Crystal; Space group; Functional; Cell volume per atom [Å³/atom]
ZrCu₂Hg; Fm-3m; WC; 16